Calculated properties

Compound; Space group; Case; Theory; Remark; Valence band maximum below the vacuum level [eV]
SrFeO2Cl; C2/m; (010) face, 7.8 Å thick film; HSE06 hybrid DFT; not the ground state; 5.6
LiCrGe2O6; C2/c; (001) face, 10.2 Å thick film; r2SCAN meta-GGA; -; 6.2
InAl2Sb3; Cc; (010) face, 13.3 Å thick film; r2SCAN meta-GGA; -; 5.0
SrHgO2; -; (11-20)-cut slab, approximately 12 Å thick, with Mg on the outermost Hg sites; optB88-vdW; -; 4.1